Computed values

| crystal | symmetry | method | C11 [GPa] | C12 [GPa] | C13 [GPa] | C33 [GPa] | C44 [GPa] | C66 [GPa] |
|---|---|---|---|---|---|---|---|---|
| Nb3Ir4Zn | P4/mmm | DFT (r2SCAN) | 383 | 170 | 210 | 368 | 128 | 71.8 |